Simulation summary

r2SCAN predicts that a Sb$_{\mathrm{Se}}$ center in Cd$_2$SeTe (Pmc2$_1$, orthorhombic) (site fraction 1/8) has a lattice parameter a of 4.526 angstrom, a lattice parameter b of 7.701 angstrom, a lattice parameter c of 7.413 angstrom, an average distance from the impurity site to the 4 nearest atoms of 2.796 angstrom and a relative change in volume per atom of 1.105 %. r2SCAN predicts that Al$_3$Ga$_5$N$_4$P$_4$ (Pm, monoclinic) has a lattice parameter a of 6.072 angstrom, a lattice parameter b of 3.498 angstrom and a lattice parameter c of 11.53 angstrom. r2SCAN predicts that Ga2AlAs3 (P31m) has a lattice parameter a of 6.927 angstrom and a lattice parameter c of 6.585 angstrom. r2SCAN predicts that a Ta$_{\mathrm{Zr}}$ center in GaIn$_2$Zr (P4/mmm, tetragonal) (site fraction 1/8) has a lattice parameter a of 4.162 angstrom, a lattice parameter c of 4.738 angstrom, an average distance from the impurity site to the 12 nearest atoms of 3.044 angstrom and a relative change in volume per atom of -0.857 %. HSE06 predicts that PdRb$_2$O$_2$ (Immm, orthorhombic) has a lattice parameter a of 3.174 angstrom, a lattice parameter b of 6.232 angstrom, a lattice parameter c of 9.099 angstrom, a ρ of 5.708 g/cm3, a mean nearest-neighbor separation of 2.391 angstrom and a shortest interatomic contact of 2.061 angstrom. PBEsol gives FeNb$_3$Zr$_2$ (R$\bar{3}$m, rhombohedral) a lattice parameter a of 5.519 angstrom and a lattice parameter c of 12.32 angstrom. r2SCAN+rVV10 predicts that a Ti$_{\mathrm{Ge}}$ center in GeBi$_4$Te$_7$ (P$\bar{3}$m1, trigonal) (site fraction 1/4) has a lattice parameter a of 4.363 angstrom, a lattice parameter c of 24.33 angstrom, an average distance from the impurity site to the 6 nearest atoms of 2.915 angstrom and a relative change in volume per atom of -0.165 %. r2SCAN predicts that a Ge$_{\mathrm{Mn}}$ center in Mn$_2$CuS$_4$ (I4$_1$/amd, tetragonal) (site fraction 1/8) has a lattice parameter a of 7.011 angstrom, a lattice parameter c of 9.894 angstrom, an average distance from the impurity site to the 6 nearest atoms of 2.434 angstrom and a relative change in volume per atom of 0.412 %. r2SCAN predicts that Si substituting for Al (next to 5 Al, 2 Rh and 2 Ti) in Ti2RhCuAl8 (P4/mmm) (1 in 16) has a lattice parameter a of 4.138 angstrom, a lattice parameter c of 12.34 angstrom, an average distance from the impurity site to the 9 nearest atoms of 2.687 angstrom and a relative change in volume per atom of -1.095 %. r2SCAN predicts that Mo$_5$Ge$_3$C (P6$_3$/mcm, hexagonal) has a lattice parameter a of 7.416 angstrom and a lattice parameter c of 5.301 angstrom. r2SCAN predicts that a Mn$_{\mathrm{V}}$ center (site 2 of 2) in V$_3$Ta$_4$C$_7$ (R$\bar{3}$m, rhombohedral) (x_Mn = 16.7%) has a lattice parameter a of 3.085 angstrom, a lattice parameter c of 52.03 angstrom, an average distance from the impurity site to the 6 nearest atoms of 2.111 angstrom and a relative change in volume per atom of -0.098 %. r2SCAN gives an I$_{\mathrm{S}}$ center (site 2 of 3) in Ag$_3$PS$_4$ (Pmn2$_1$, orthorhombic) (site fraction 1/16) a lattice parameter a of 7.675 angstrom, a lattice parameter b of 6.833 angstrom, a lattice parameter c of 6.724 angstrom, an avg. dopant–NN distance of 2.829 angstrom and a relative change in volume per atom of 2.628 %. r2SCAN predicts that Hf$_5$S$_8$ (R$\bar{3}$m, rhombohedral) has a lattice parameter a of 7.167 angstrom and a lattice parameter c of 17.75 angstrom. PBEsol predicts that a Cd$_{\mathrm{Cu}}$ center (4-fold site) in ZnCu$_5$O$_8$ (I$\bar{4}$m2, tetragonal) (site fraction 1/10) has a lattice parameter a of 5.879 angstrom, a lattice parameter c of 8.365 angstrom, an average distance from the impurity site to the 4 nearest atoms of 2.116 angstrom and a relative change in volume per atom of 3.502 %. r2SCAN gives a Bi$_{\mathrm{Cu}}$ center in melilite-type CuSr$_2$Si$_2$O$_7$ (site fraction 1/4) a lattice parameter a of 8.190 angstrom, a lattice parameter c of 5.113 angstrom, an average distance from the impurity site to the 4 nearest atoms of 2.227 angstrom and a relative change in volume per atom of 2.921 %. PBEsol gives VGe2O6 (C2/c) a lattice parameter a of 9.894 angstrom, a lattice parameter b of 8.785 angstrom, a lattice parameter c of 5.517 angstrom, a ρ of 4.308 g/cm3, a mean nearest-neighbor separation of 1.764 angstrom and a lattice parameter β (conventional cell) of 110.0 deg. r2SCAN gives ZnTi$_{10}$Sb$_5$ (C2, monoclinic) a lattice parameter a of 11.72 angstrom, a lattice parameter b of 10.47 angstrom and a lattice parameter c of 5.259 angstrom. r2SCAN predicts that a Bi$_{\mathrm{Pd}}$ center (site 3 of 3) in vysotskite (PdS) (P4$_2$/m, tetragonal) (site fraction 1/16) has a lattice parameter a of 6.551 angstrom, a lattice parameter c of 6.716 angstrom, an average distance from the impurity site to the 4 nearest atoms of 2.697 angstrom and a relative change in volume per atom of 3.608 %. r2SCAN predicts that a Mn$_{\mathrm{Ta}}$ center in TaSi$_2$ (P3$_1$12, trigonal) (site fraction 1/9) has a lattice parameter a of 4.730 angstrom, a lattice parameter c of 6.533 angstrom, an average distance from the impurity site to the 10 nearest atoms of 2.622 angstrom and a relative change in volume per atom of -2.140 %. r2SCAN gives a Ga$_{\mathrm{Cu}}$ center in B2 CuPd (Pm$\bar{3}$m, cubic) (x_Ga = 6.25%) a lattice parameter a of 2.983 angstrom, an average distance from the impurity site to the 8 nearest atoms of 2.561 angstrom and a relative change in volume per atom of 0.299 %. PBEsol gives an Ag$_{\mathrm{Ni}}$ center (site 3 of 5) in Al$_3$Ni$_{12}$Hf (P4/mmm, tetragonal) (x_Ag = 8.33%) a lattice parameter a of 3.644 angstrom, a lattice parameter c of 14.09 angstrom, an average distance from the impurity site to the 12 nearest atoms of 2.590 angstrom and a relative change in volume per atom of 3.574 %. r2SCAN predicts that TaVSi (P-62m) has a lattice parameter a of 6.691 angstrom and a lattice parameter c of 3.405 angstrom. r2SCAN gives a Zn$_{\mathrm{Cu}}$ center (6-fold site) in Cu$_4$BaP$_2$ (R$\bar{3}$m, rhombohedral) (site fraction 1/16) a lattice parameter a of 4.068 angstrom, a lattice parameter c of 24.51 angstrom, an average distance from the impurity site to the 6 nearest atoms of 2.520 angstrom and a relative change in volume per atom of 0.704 %. r2SCAN gives In$_2$Au$_6$Pd (C2/m, monoclinic) a lattice parameter a of 9.659 angstrom, a lattice parameter b of 4.159 angstrom, a lattice parameter c of 8.654 angstrom, a ρ of 15.65 g/cm3, a mean nearest-neighbor separation of 2.856 angstrom and a lattice parameter β (conventional cell) of 112.1 deg.